DFT results

formula; system; theory; remark; d_min(N–Ti) [Å]; longest N–Ti bond length [Å]; N–Si bond length to the adsorbate [Å]
bare, unpassivated (100) TiN; "surface N atom (bonded to 5 Ti, and to Si of the adsorbate; 0.2 Å above the adsorbate-free surface's top heavy atom) beside intact adsorbed SiHCl3, 0.86 nm⁻² coverage"; r2SCAN+rVV10; at best metastable, as a reacted form is lower; 2.23; 2.27; 1.72